Task: estimate the r2SCAN meta-GGA result for rhombohedral ordered Sc0.5In0.5N (R-3m) (under an applied pressure of 15 GPa).
Answer: lowest optical phonon at the zone centre (negative if imaginary) 165.5 cm⁻¹, mean lattice thermal conductivity at 300 K 26.02 W/(m K), lattice thermal conductivity across the c axis at 300 K 27.23 W/(m K), lattice thermal conductivity along the c axis at 300 K 23.60 W/(m K) and mean lattice thermal conductivity at 300 K with a single isotope of each element 26.07 W/(m K)

Task: estimate the r2SCAN meta-GGA result for tetragonal As3CuZr2 (P-4m2).
Answer: lowest optical phonon at the zone centre (negative if imaginary) 68.67 cm⁻¹

Task: estimate the r2SCAN meta-GGA result for rhombohedral Au3BiInSn (R3) (applied [11-20]–[1-100] shear of +5.4%).
Answer: lowest optical phonon at the zone centre (negative if imaginary) 34.30 cm⁻¹

Measurements on unstrained O4VY (I41/amd) find a size of the birefringence of 0.2225 (single crystal, at 633 nm, 298 K). Measurements on unstrained O4VY (tetragonal, I41/amd) find a refractive index of 2.1 (single crystal, average index).
Q: What does r2SCAN meta-GGA give for scheelite-type O4VY (I4_1/a) (-1% axial strain in the [001] direction)?
A: The lowest optical phonon at the zone centre (negative if imaginary) is 153.9 cm⁻¹, the mean electronic relative permittivity is 4.617, the long-wavelength refractive index (mean over directions) is 2.149 and the birefringence (extraordinary less ordinary index) is -0.094.

Q: What does HSE06 hybrid DFT give for Cd3Hg2Zn3S8 (P3m1) (-1% biaxial strain in the (0001) plane)?
A: The lowest optical phonon at the zone centre (negative if imaginary) is 19.02 cm⁻¹.

Experimentally, unstrained BaO3Si (P212121) has a refractive index of 1.67.
Q: What does r2SCAN meta-GGA give for 9R perovskite BaO3Si (+2.4% isotropic strain within the (11-20) plane)?
A: The lowest optical phonon at the zone centre (negative if imaginary) is -216.2 cm⁻¹, the mean electronic relative permittivity is 3.658 and the long-wavelength refractive index (mean over directions) is 1.913.

Task: estimate the DFT (PBEsol) result for Cd3Hg2Zn2Se7 (R3m).
Answer: lowest optical phonon at the zone centre (negative if imaginary) 16.22 cm⁻¹, mean lattice thermal conductivity at 300 K 1.432 W/(m K), lattice thermal conductivity across the c axis at 300 K 1.628 W/(m K), lattice thermal conductivity along the c axis at 300 K 1.039 W/(m K) and mean lattice thermal conductivity at 300 K with a single isotope of each element 1.448 W/(m K)

Q: What does MACE-MPA-0 (machine-learned potential) give for tetragonal CdHg2SnTe4 (I-4) (cell parameters taken from CdHg2ZnTe4)?
A: The lowest optical phonon at the zone centre (negative if imaginary) is -40.40 cm⁻¹.